Simulation summary

Imm2 Cu2SnTe3(010) on I4/mmm MoSi2(101) by r²SCAN+rVV10 -> W_sep 1.42 J m-2, shortest interatomic distance across the interface 2.30 Å, work function difference (Cu2SnTe3 minus MoSi2) -0.425 eV
cubic ZnAl2O4(110)/tetragonal SnO2(100) by r²SCAN+rVV10 with HSE06 band edges -> valence band lineup (ZnAl2O4 measured from SnO2) 0.740 eV, conduction band lineup (ZnAl2O4 measured from SnO2) 3.93 eV
Sn on top of amorphous ZrO2 by r2SCAN (remark: a learned potential made the glass) -> work function Φ of the detached electrode 4.19 eV, work of separation W_sep without relaxation 0.521 J m-2
orthorhombic CoB(110) on top of hexagonal PtSn(10-10) by r²SCAN+rVV10 -> W_sep 2.46 J m-2, shortest interatomic distance across the interface 2.12 Å, work function difference (CoB minus PtSn) 0.788 eV
baddeleyite-type HfO2(001) with a Pb(001) overlayer by r²SCAN+rVV10 -> equilibrium interfacial distance d_0 2.39 Å
Fm-3m Ar(100) on Fm-3m BaTe(100) by r²SCAN+rVV10 with HSE06 band edges -> valence band lineup (Ar measured from BaTe) -6.47 eV, conduction band lineup (Ar measured from BaTe) 1.89 eV
R32 Ni3Se2(01-12) on P21/c SrBiO3(010) by r²SCAN+rVV10 -> shortest interatomic distance across the interface 1.82 Å, interface dipole (ID) 0.190 eV
BaO-terminated BaZrO3(001) with an AgMg(110) overlayer by r²SCAN+rVV10 (remark: this method failed a lab check: a work of adhesion's change between two substrates) -> W_sep 0.690 J m-2, min(W_sep, 2γ_metal) 0.689 J m-2, Young contact angle θ_Y 112 degrees
P42/mnm RuO2(101) on Pnma GeS(100) by r²SCAN+rVV10 (remark: this method failed a lab check: work of separation) -> W_sep 0.989 J m-2
cubic SrS(100)/tetragonal Ba3In2O6(001), fit 2 by r²SCAN+rVV10 with HSE06 band edges -> valence band lineup (SrS measured from Ba3In2O6) 0.805 eV, conduction band lineup (SrS measured from Ba3In2O6) 2.11 eV
tetragonal FePd(101) on top of hexagonal Tc(0001) by r²SCAN+rVV10 -> W_sep 4.42 J m-2, shortest interatomic distance across the interface 2.64 Å, work function difference (FePd minus Tc) -0.159 eV
Fm-3m Rh(111) on Fm-3m NaI(100) by r²SCAN+rVV10 (remark: this method failed a lab check: work of separation) -> W_sep 0.754 J m-2
VN(110) with a NiAl(110) overlayer by r²SCAN+rVV10 -> W_sep 3.13 J m-2, min(W_sep, 2γ_metal) 3.13 J m-2, Young contact angle θ_Y 55.5 degrees, equilibrium interfacial distance d_0 1.94 Å
tetragonal ZrH2(101) on top of hexagonal BaNiO3(10-10) by r²SCAN+rVV10 (remark: this method failed a lab check: work of separation) -> W_sep 2.97 J m-2
(100) pyrite-type MgO2 surface by r2SCAN -> ionisation energy 5.93 eV
Na on an InAs(110) substrate by r²SCAN with HSE06 band edges (remark: this method failed a lab check: a barrier's change between two contacts on one III–V crystal; this method failed a lab check: a barrier's change between two nitrides or other such compounds on Si or Ge) -> electron barrier height -0.696 eV, hole barrier height 0.945 eV